First-principles data

crystal & symmetry & case & method & remark & result \\
\hline
Al7BN8 & Cm & interstitial Ta, an ordered alloy & DD-RSH-CAM & a lower state may be missing; the guest may have taken a host atom's site; spin-orbit coupling matters here, and is left out; less sure for a partly filled d or f shell; an unsure finite-size correction; this method missed its lab check & trap level E_t − E_v (5+/3+) 1.30 eV; trap depth E_c − E_t (5+/3+) 4.60 eV \\
diamond-cubic Ge & Fd-3m & Al on Ge's site next to interstitial F, in its lowest form at each charge & HSE & - & trap level E_t − E_v (0/2-) 0.59 eV; pressure coefficient of ε(0/-2) − E_V -22 meV/GPa; d(E_C − E_T)/dp, 0/-2 level 74 meV/GPa \\
tetragonal barium titanium oxide & - & Pt(i) & HSE06 + a hydrogenic model with r2SCAN's band mass & the perfect host is probably unstable at 0 K; a lower state may be missing; spin-orbit coupling matters here, and is left out; less sure for a partly filled d or f shell; the host's gap is unsure; this method missed its lab check & trap level E_t − E_v (2+/+) 3.35 eV; trap depth E_c − E_t (2+/+) 0.00 eV; trap level E_t − E_v (+/0) 3.35 eV; donor ionization energy (+/0) 0.00 eV \\
additional iridium atom in the amorphous ZrO2 matrix & - & mean over the most stable site of each cell & PBEsol on r2SCAN geometries & not checked against measurements; a learned potential made the glass & trap level E_t − E_v (3+/+) 1.76 eV; trap level E_t − E_v (+/-) 2.43 eV \\
diamond (carbon) & - & Y(C), N↑ − N↓ equivalent to 1 μB at q = 0 and 0 μB at q = -1 & r²SCAN & this method missed its lab check & acceptor ionization energy (0/-) 1.91 eV; trap depth E_c − E_t (0/-) 2.44 eV \\
gallium aluminum antimonide (GaAlSb2) & #115 & Ru(Ga), atomically ordered alloy & r2SCAN+rVV10 with HSE06 band edges & spin-orbit coupling matters here, and is left out; less sure for a partly filled d or f shell & trap level E_t − E_v (+/0) 0.55 eV; donor ionization energy (+/0) 0.55 eV; acceptor ionization energy (0/-) 0.87 eV; trap depth E_c − E_t (0/-) 0.23 eV \\
double C substitution at adjacent upper and lower S sites of an isolated 2H-WS2 monolayer & - & - & r2SCAN+rVV10 & such values missed their lab check & trap level E_t − E_v (-/2-) 2.04 eV; trap depth E_c − E_t (-/2-) -0.07 eV; (-1/-2) charge transition level relative to the vacuum level -3.91 eV \\
rutile TiO2 & P42/mnm & Cu on Ti's site, net spin 4 μB at charge +1 and 3 μB at charge 0 & HISS & the same atoms are lower as another defect; depends on the cell's size; the host itself traps this carrier about as well; this method missed its lab check & trap level E_t − E_v (+/0) 0.93 eV; donor ionization energy (+/0) 3.22 eV \\
HfZrO4 & Pc & F on O's site next to interstitial H, on the O site with 1 Hf + 2 Zr neighbours at a mean 2.11 Å, net spin 1 μB at charge +1 and 0 μB at charge 0, in a metastable form at charge +1 & HISS & one charge is never the lowest (negative U); this method missed its lab check & trap level E_t − E_v (+/0) 2.51 eV; donor ionization energy (+/0) 3.98 eV \\
zircon-type hafnium orthosilicate & - & Re(Hf) & DD-RSH-CAM & spin-orbit coupling matters here, and is left out; less sure for a partly filled d or f shell; a charge may not be stable & trap level E_t − E_v (-/2-) 7.75 eV; trap depth E_c − E_t (-/2-) 1.15 eV \\
disilicon dinitride oxide (Si2ON2) & #36 & F(N) & DD-RSH-CAM & the host's gap may be too wide & trap level E_t − E_v (0/2-) 5.92 eV; trap depth E_c − E_t (0/2-) 2.21 eV \\
indium aluminum phosphide (InAl3P4) & #215 & Ti(In), atomically ordered alloy & G0W0 from r2SCAN + r2SCAN relaxation energies & less sure for a partly filled d or f shell; the host's gap may be too narrow; not converged with the cell's size; not checked against measurements & trap level E_t − E_v (+/0) 1.43 eV \\